LDA gives a (110)-oriented surface of F1 H2 K2 Rb1 in I4/mmm (11.2 Å thick layer) (remark: doubtful: it includes the strain energy of another functional's geometry) a surface formation energy of 0.25 J/m^2.